Q: What does r2SCAN give for Zr3Fe3BeSi2 in P-62m, no. 189 (remark: the magnetic order is undecided)?
A: The total magnetic moment per atom is 0.71 μB per atom.

Task: estimate the r2SCAN result for Zr2PtGe in P21/m.
Answer: total magnetic moment per atom 0.00 μB per atom

Task: estimate the rev-vdW-DF2 result for Mo2S3 in Fmm2, no. 42.
Answer: total magnetic moment per atom 0.00 μB per atom

Q: What does r2SCAN give for AlV3S6 in P-1 (remark: the magnetic order is undecided)?
A: The total magnetic moment per atom is 0.60 μB per atom.

Task: estimate the r2SCAN result for CuIr2O5 in Pc.
Answer: total magnetic moment per atom 0.01 μB per atom

Q: What does r²SCAN+rVV10 give for NiVTeS3 in P4mm, no. 99?
A: The total magnetic moment per atom is 0.15 μB per atom.

Q: What does r²SCAN+rVV10 give for HfSnWSe6 in P-31m, no. 162 (remark: the magnetic order is undecided)?
A: The total magnetic moment per atom is 0.00 μB per atom.

Q: What does r²SCAN+rVV10 give for SnSe3 in P1, no. 1?
A: The total magnetic moment per atom is 0.00 μB per atom.

Task: estimate the r2SCAN result for TiSi2N4 in I-42d.
Answer: total magnetic moment per atom 0.00 μB per atom

Task: estimate the r2SCAN result for Cr3Ti2S6 in R-3, no. 148.
Answer: total magnetic moment per atom 1.02 μB per atom

Q: What does r2SCAN give for Sr2AgF7 in I4/mcm, no. 140?
A: The total magnetic moment per atom is 0.00 μB per atom.

Task: estimate the r²SCAN+rVV10 result for Mn3VTe4 in P6_3/mmc, no. 194.
Answer: total magnetic moment per atom 0.00 μB per atom